Calculated properties

According to DFT (r2SCAN), TiNi6In (P4/mmm) has an interband ε2 (0.5 eV) of 38, an interband ε2 (0.75 eV) of 57, an interband ε2 (1 eV) of 59, an interband ε2 (1.25 eV) of 53, an interband ε2 (1.5 eV) of 53 and an interband ε2 (2 eV) of 28. At the r2SCAN+rVV10 level, Y4Sb3Te (Pmmm) shows a resistivity times mean free path along worst axis of 30.7 ×10⁻¹⁶ Ω m².